EAM (force field) predicts that PdTa₂ (P4/nmm) (+2.25% shear, axes [001] and [100]) has an energy relative to the unstrained cell of 2.276 meV/atom and a shear stress of 1.855 GPa.